Computed values

| formula | symmetry | case | theory | electron affinity [eV] |
|---|---|---|---|---|
| ZrSeS | - | ultrathin sheet | DFT-LDA | 5.58 |
| MgTiO3 | - | sheet | GGA-PBEsol | 1.65 |
| trigonal SnGe₅ | P3m1 | (112̄0) slab, 8.4-Å-thick slab passivated with hydrogen | GGA-PBE | 3.81 |
| B₂NP | - | (112̄0)-oriented film, around 7 Å in thickness, indices relative to the ordered structure's axes, outermost P exchanged for Sb | GGA-PBEsol | 4.12 |
| alpha-quartz GeO₂ | - | (0001) slab, 7.6 Å slab | GGA-PBE | 5.44 |
| CaH2O2 | P-3m1 | sheet, 3 layers | PBE+D3(BJ) | 1.14 |
| MoS₂ | - | ultrathin sheet | HSEsol | 4.27 |
| Al2PSb | R3m | (11-20) surface, 12.4 Å film | r²SCAN | 4.21 |
| tetragonal LuScP₂ | P4/mmm | (1 1 0) slab, 10.9 Å slab | GGA-PBE | 4.21 |
| orthorhombic Ag₂O₃ | Fdd2 | (0 1 0) slab, 12.9 Å slab | PBE+D4 | 6.43 |
| rhombohedral GaInO₃ | R3̄ | (0001) slab, 14.1 Å slab | GGA-PBE | 4.51 |
| Ga2AsP | Cm | (010) surface, 17.6 Å film | DFT-LDA | 4.13 |